Computed values

Crystal  Symmetry  Method  States at Fermi level with spin-orbit coupling [per eV per atom]
MoTa2Ti3B4  Amm2, No. 38  r2SCAN meta-GGA  0.53
Sn2Mo  P6222, No. 180  r2SCAN meta-GGA  0.40